DFT results

additional Co atom dissolved in a-SiC:H (42% H), charge state -1, E_F at midgap, averaged over the lowest-energy site of each cell; r²SCAN+rVV10 on r²SCAN geometries (remark: not checked against measurements; the glass is a bond-switching model; the glass settled further in some cells); solution energy relative to bulk Co: 1.66 eV; incorporation energy relative to an isolated Co atom: -3.23 eV